Crystal & Case & Theory & Electron affinity (EA) [eV] \\
\hline
c-BP(1 1 0) surface & 11.2 Å film & HSE06 & 5.02 \\